Formula; System; Functional; Remark; Initial-state O 1s core-level shift (CLS) from the mean O binding energy in the defect-free film [eV]; Initial-state O 1s core-level binding energy shift relative to the same atom in the defect-free structure [eV]
amorphous mixed oxide of indium, gallium and zinc in the atomic proportions 2:3:1; "O atom (bonded to 1 In and 2 Ga; 2.86 Å from the defect) at an O vacancy (charge +2; the missing O was bonded to 2 In and 2 Ga; nearest metals Ga at 2.2 Å, In at 2.4 Å, In at 2.5 Å, Ga at 3.0 Å and Ga at 3.3 Å)"; r2SCAN; "not checked against measurements; a learned potential made the glass; without the cell's charged background, about 0.2 eV higher per unit of positive charge; with the core hole its sign may differ"; 0.10; 0.20
amorphous InGaO_x (In/Ga = 1/5); "O atom (neighbours Ga at 1.84 Å (which has 4 O), Ga at 1.86 Å (5 O), Ga at 1.93 Å (4 O); 2.46 Å from the defect) at an O vacancy with two H 3.9 and 4.1 Å away (charge 0; as two H on metals; the missing O was bonded to 3 Ga; the metals nearest to the vacant site are Ga at 2.1 Å, Ga at 2.1 Å, Ga at 2.8 Å, Ga at 2.9 Å and Ga at 2.9 Å)"; r2SCAN; "not checked against measurements; a learned potential made the glass; includes a lasting rearrangement of the glass; with the core hole its sign may differ"; -0.35; -1.07